We ran HSE06 on wurtz-stannite Ag$_2$CdGeS$_4$ and found that its formation enthalpy is -0.45 eV per atom.
We ran r2SCAN on Pr$_2$ZnAl (P4/mmm, tetragonal) and found that its formation enthalpy is -0.35 eV per atom.